[r²SCAN] diamond cubic Si, Au_i migration, path: the lowest for long-range travel, charge +1 (remark: this method missed its lab check): migration volume (positive if pressure raises the barrier) = -3.9 Å³, slope of the migration barrier with tensile biaxial strain in the (001) plane = 30 meV/%, slope of the migration barrier with tensile strain under uniaxial stress along [110] (minimum over orientations) = 10 meV/%, slope of the migration barrier with tensile strain under uniaxial stress along [110] (maximum over orientations) = 18 meV/%
[harmonic transition-state theory on r2SCAN+rVV10//rev-vdW-DF2] surface reaction Ta(CH3)3Cl2* + Al(CH3)3* ⟶ Al(CH3)3Cl* + Ta(CH3)3Cl* on the Al-terminated Al3Ta(110) slab (remark: the same calculation in rev-vdW-DF2 missed its lab check on barriers; DFT didn't follow the whole path): log10 of the backward rate constant in s⁻¹ (300 °C, per site at unit coverages) = -1.7
[BEEF-vdW on rescaled rev-vdW-DF2 geometries] carbon interstitial in the subsurface region of NiSi2(111) (Si-terminated), 2.0 C atoms/nm², most stable site 2.58 to 5.16 Å deep (remark: the same calculation in rev-vdW-DF2 missed its lab check on pure metals; a whole plane shifted sideways, so it may depend on the slab's size): absorption energy (C taken from gaseous CH4 minus 2 H2, negative if exothermic) = 4.32 eV, energy relative to C on the surface = 0.98 eV
[scalar-relativistic CCSD(T)] isolated neutral Nb–Au atom pair, lowest electronic state found, head-on collision, by centre-of-mass energy (remark: not checked against measurements): distance of closest approach (at 1 eV) = 1.955 Å, distance of closest approach (at 3 eV) = 1.866 Å, distance of closest approach (at 10 eV) = 1.687 Å, distance of closest approach (at 30 eV) = 1.465 Å, distance of closest approach (at 100 eV) = 1.201 Å, distance of closest approach (at 300 eV) = 0.967 Å
[harmonic transition-state theory on rev-vdW-DF2] surface reaction Al(CH3)3I* + TiI3* ⟶ Al(CH3)2I* + Ti(CH3)I3* on the Al-terminated Al3Ti(110) slab (remark: this method missed its lab check on barriers; an adsorbate has partly split; only an estimate, as no saddle converged): log10 of the backward rate constant in s⁻¹ (300 °C, per site at unit coverages) = 5.5
[r2SCAN+rVV10//rev-vdW-DF2] AlCpCl2 adsorbed on Al/Sc-terminated Al3Sc(111) (remark: the same calculation in rev-vdW-DF2 missed its lab check; some starts fell apart, so it may be short-lived): adsorption energy (negative if bound) = -1.86 eV, formation energy (against Al(s), CH4(g), HCl(g) and H2(g)) = 2.35 eV
[transition-state theory on optB88-vdW//r2SCAN+rVV10] OH-terminated amorphous HfO2 (6.7 OH nm⁻²), reaction O-H* + TiCl4 → O-TiCl3* + HCl, 1.19 nm² cell, gas at 10 Pa (remark: not checked against measurements; one patch of a glass that a learned potential made): Arrhenius activation energy of desorption of the gaseous product (250 °C) = 0.20 eV, log10 of the rate constant of desorption of the gaseous product in s⁻¹ (250 °C) = 12.6
[transition-state theory on r2SCAN+rVV10] OH-terminated amorphous SiO2 (4.1 OH nm⁻²), Mo(CO)6 adsorbed on a full inhibitor layer of CF3COOH (bound by CF3COOH + OH* → C2O2F3* + H2O; 3.4 per nm²), 1.45 nm² cell (remark: not checked against measurements; one patch of a glass that a learned potential made; the slab has a lower form; with estimated vibrations): Arrhenius activation energy of molecular desorption (250 °C) = 0.51 eV, log10 of the prefactor of molecular desorption in s⁻¹ (250 °C) = 16.4, log10 of the rate constant of molecular desorption in s⁻¹ (150 °C) = 10.4, log10 of the rate constant of molecular desorption in s⁻¹ (250 °C) = 11.5, log10 of the rate constant of molecular desorption in s⁻¹ (350 °C) = 12.3
[r2SCAN on HSE06 geometries] bixbyite In2O3 (Ia-3), N on O's site next to Si on In's site, charge +3, spin 1/2, on the In site with 6 O at a mean 2.19 Å, about C1 symmetry, nucleus: In with 6 O at 2.11 to 2.35 Å, 3.22 Å from the atom with the most spin (remark: the isotropic part lacks core polarization): isotropic ¹¹⁵In hyperfine coupling a = 50.4 MHz, axial ¹¹⁵In hyperfine coupling b (A∥ = a + 2b) = 5.34 MHz
[rev-vdW-DF2 with spin-orbit coupling] a 3-layer stack of WS2 in AbA BcB AbA stacking, sites lettered from the bottom, anions in capitals, doped by two symmetric gates, carriers at 300 K, atoms held fixed (remark: not checked against measurements): share of the carriers on layer 1 from the bottom with 1×10¹³ electrons per cm² = 0.33, share of the carriers on layer 2 from the bottom with 1×10¹³ electrons per cm² = 0.35, share of the carriers on layer 3 from the bottom with 1×10¹³ electrons per cm² = 0.33, share of the carriers on layer 1 from the bottom with 3×10¹³ electrons per cm² = 0.35, share of the carriers on layer 2 from the bottom with 3×10¹³ electrons per cm² = 0.30, share of the carriers on layer 3 from the bottom with 3×10¹³ electrons per cm² = 0.35
[rev-vdW-DF2] cyclo[CCCH2CH2CHCHCHCH2] adsorbed on Al/Ir-terminated IrAl(110): net Bader charge on the adsorbate = -0.97 e, work function change on adsorption (one adsorbate per 1.02 nm²) = -1.00 eV, highest harmonic wavenumber of the adsorbate = 3024 cm-1
[r2SCAN-D4//ωB97X-D3(BJ)] Ru(C4H6)(CO)⁻ + CO⁺ ion-pair channel of gas-phase Ru(C4H6)(CO)2 under electron impact, ligand: butadiene (remark: not checked against measurements): thermochemical threshold energy at 0 K = 14.99 eV
[harmonic transition-state theory on RPBE//rev-vdW-DF2] NH* + O* → OH* + N* step on the Si-terminated (10-12) facet of TaSi2 (remark: the surface itself rearranges): log10 of the forward rate constant in s⁻¹ (200 °C, per site at unit coverages) = 1.7, log10 of the forward rate constant in s⁻¹ (300 °C, per site at unit coverages) = 3.7, log10 of the forward rate constant in s⁻¹ (400 °C, per site at unit coverages) = 5.1, log10 of the backward rate constant in s⁻¹ (300 °C, per site at unit coverages) = 10.8
[RPBE//rev-vdW-DF2] CH* on Cu(111), 0.9 nm² cell: mean formation energy per adsorbate (1.1 per nm², against CH4(g) and H2(g)) = 2.80 eV, mean formation energy per adsorbate (4.4 per nm², against CH4(g) and H2(g)) = 2.74 eV
[r2SCAN+rVV10] NH2/NH-terminated amorphous Si3N4 (4.3 NH2/nm², 4.3 NH/nm²), reaction N-H* + MoO2Cl2 → N-MoO2Cl* + HCl at a full inhibitor layer of pinacolborane (bound by HBpin + H* → BC6H12O2* + H2; 1.7 per nm²), 1.16 nm² cell (remark: an unconfirmed saddle; one patch of a glass that a learned potential made; the slab has a lower form): reacting Mo-N distance at the transition state = 2.10 Å, reacting N-H distance at the transition state = 1.71 Å, reacting Mo-Cl distance at the transition state = 2.77 Å, reacting H-Cl distance at the transition state = 1.38 Å
[transition-state theory on rev-vdW-DF2//r2SCAN+rVV10 (no better than guessing on published processes)] bare Cu(111) versus amorphous SiO2 with 4.1 OH per nm², initial uptake of HfCl4 after the inhibitor butyl(dimethylamino)dimethylsilane (100 Pa; a full layer wherever it stays), precursor at 10 Pa (remark: this method missed its lab check on sticking probabilities; first steps on ideal surfaces, not a film's selectivity; one patch of a glass that a learned potential made; the limits are for a further step that takes 1 s or no time; the slab has a lower form; this approach missed its lab check on selectivity; uptake on Cu(111) is rough; uptake on SiO2 may be too high): lower limit of log10 of the uptake rate on Cu(111) over that on SiO2 (150 °C) = -2.3, lower limit of log10 of the uptake rate on Cu(111) over that on SiO2 (250 °C) = -4.1, lower limit of log10 of the uptake rate on Cu(111) over that on SiO2 (350 °C) = -5.3, upper limit of log10 of the uptake rate on Cu(111) over that on SiO2 (150 °C) = 6.5, upper limit of log10 of the uptake rate on Cu(111) over that on SiO2 (250 °C) = 6.1, upper limit of log10 of the uptake rate on Cu(111) over that on SiO2 (350 °C) = 5.7